DFT-LDA gives Ta5Sb2As2 (space group C2/m, no. 12) a calculated band gap of 0.0 eV.

HSE03 predicts that a (11-20) surface slab of Al2SrSi2 (around 8 Å in thickness, indices relative to the ordered structure's axes, outermost Sr exchanged for Ca) has an ionization potential of 4.2 eV.

DFT (PBE) gives the tantalum pentoxide(010) surface (space group Cmmm, no. 65) (thickness t = 6.6 Å) a surface energy σ of 0.6 J/m².

DFT (PBEsol) predicts that Ta4Sn3CaO14 (space group R-3m, no. 166) has a mean atomic volume of 13 Å³/atom.